DFT results

loss of one H atom from adsorbed AlHF$_2$ to the Mo(110) surface, leaving AlF$_2$* and H* by r2SCAN+rVV10//rev-vdW-DF2 (remark: the same calculation in rev-vdW-DF2 missed its lab check) -> energy of the transition state relative to the gas-phase reactant -2.77 eV
Al(CH$_2$CHCH$_2$)I$_2$(ads) → Al(CH$_2$CHCH$_2$)I(ads) + I(ads) on NiAl(110) with mixed Al/Ni termination by optB88-vdW//rev-vdW-DF2 (remark: the same calculation in rev-vdW-DF2 missed its lab check) -> energy of the transition state relative to the gas-phase reactant -2.15 eV
the reaction Ir(EtCp)(cod)* → Ir(cyclo[C(CHCH3)CHCHCHCH])(cod)* + H* on Al/Ir-terminated IrAl(110), cod: 1,5-cyclooctadiene by RPBE//rev-vdW-DF2 -> energy of the transition state relative to the gas-phase reactant 1.39 eV
the reaction RhCl(CO)2* → RhCl(CO)* + CO* on Rh(111) precovered with 23.8 B per nm², 1.01 nm² cell by optB88-vdW//rev-vdW-DF2 (remark: the same calculation in rev-vdW-DF2 missed its lab check on clean surfaces' barriers; the layer has a lower arrangement that the search missed; the barrier may be too high, as the path starts above the reactants' lowest state; the surface itself rearranges; the layer rearranges into a lower form than its reference) -> energy of the transition state relative to the gas-phase reactant -3.33 eV, energy of the transition state less that on the clean surface, both relative to the gas -0.07 eV
the reaction Si2H6* → 2 SiH3* on Si-terminated tetragonal MoSi2(112) by RPBE//rev-vdW-DF2 (remark: DFT didn't follow the whole path) -> energy of the transition state relative to the gas-phase reactant 0.94 eV
reaction Ru(acac)3* → Ru(CH3C(O)CHC(CH2)O)(acac)2* + H* on Ru(0001) precovered with 12.6 Si per nm², 1.59 nm² cell, acac: acetylacetonate by rev-vdW-DF2 (remark: this method missed its lab check on clean surfaces' barriers; the layer has a lower arrangement that the search missed; the barrier may be far too high, as the path may not begin at the reactant's lowest pose; the surface itself rearranges; the layer rearranges into a lower form than its reference; the search may have missed a lower arrangement of the layer; only an estimate, as no saddle converged) -> energy of the transition state relative to the gas-phase reactant -0.57 eV
reaction Ir(EtCp)(cod)* → Ir(cyclo[C(CHCH3)CHCHCHCH])(cod)* + H* on Ir(111), cod: 1,5-cyclooctadiene by RPBE//rev-vdW-DF2 -> energy of the transition state relative to the gas-phase reactant 1.36 eV
bond cleavage in adsorbed SiI$_3$N(C(CH$_3$)(NCH(CH$_3$)$_2$))(CH(CH$_3$)$_2$) yielding the adsorbates iPr-amd and SiI$_3$ on silicon-terminated CoSi$_2$(111), iPr-amd: N,N'-diisopropylacetamidinate by RPBE//rev-vdW-DF2 -> energy of the transition state relative to the gas-phase reactant 3.06 eV
the reaction Cu(acac)2* → Cu(acac)* + acac* on Al-terminated θ-CuAl2(001) precovered with 15.9 Al per nm², 1.83 nm² cell, acac: acetylacetonate by RPBE//rev-vdW-DF2 (remark: the saddle is mainly another motion than the bond's breaking) -> energy of the transition state relative to the gas-phase reactant -2.55 eV
SiCl(CH$_3$)$_3$* dissociation into SiCl(CH$_3$)$_2$* and CH$_3$* on Co(0001) by RPBE//rev-vdW-DF2 (remark: the path may rise further; only an estimate, as no saddle converged; further bonds break past the saddle) -> energy of the transition state relative to the gas-phase reactant 1.95 eV
Al(CH$_3$)Br$_2$* dissociation into AlBr$_2$* and CH$_3$* on W(110) by rev-vdW-DF2 (remark: this method missed its lab check; only an estimate, as no saddle converged; a reactant or product has no intact minimum) -> energy of the transition state relative to the gas-phase reactant -0.72 eV
reaction Si2H6* → 2 SiH3* on Si-terminated C54-TiSi2(111) precovered with 4.4 CH3CH(CH3)O per nm², 1.36 nm² cell by r2SCAN+rVV10//rev-vdW-DF2 (remark: the same calculation in rev-vdW-DF2 missed its lab check on clean surfaces' barriers; the layer has a lower arrangement that the search missed; the surface itself rearranges; counts from the reactant's rearranged layer; the top may be too high, as its layer is in a higher form than the reactant's; the search may have missed a lower arrangement of the layer; only an estimate, as no saddle converged) -> energy of the transition state relative to the gas-phase reactant 0.97 eV
*Si$_3$H$_8$ decomposition to *SiH$_3$SiH$_2$ + *SiH$_3$ over the Si-terminated (021) facet of ZrSi$_2$ (lattice constants c < a < b) by RPBE//rev-vdW-DF2 (remark: the saddle is mainly another motion than the bond's breaking) -> energy of the transition state relative to the gas-phase reactant 0.58 eV
reaction Hdmap* → dmap* + H* on Ni(111), Hdmap: 1-dimethylamino-2-propanol, dmap: 1-dimethylamino-2-propoxide by RPBE//rev-vdW-DF2 -> energy of the transition state relative to the gas-phase reactant 1.29 eV
the reaction Al(CH3CH(CH2)CH3)2(EtCp)* → Al(CH3CH(CH2)CH3)2* + (EtCp)* on Al/Co-terminated CoAl(110) by rev-vdW-DF2 (remark: this method missed its lab check) -> energy of the transition state relative to the gas-phase reactant -2.54 eV